Calculated properties

the reactant complex of the gas-phase protolysis Hf(NH2)3F + NH3 → Hf(NH2)4 + HF, singlet by ωB97X-D3(BJ) → length of the Hf–F bond that is cleaved in the reaction 1.96 Å, Mayer bond order (MBO) of the Hf–F bond cleaved during the reaction 0.91, length of the H–N bond that is cleaved in the reaction 1.02 Å, Mayer bond order (MBO) of the H–N bond cleaved during the reaction 0.98, Hf-N internuclear distance for the bond formed in going from reactants to products 2.46 Å, Mayer bond index of the Hf-N bond that the reaction creates 0.27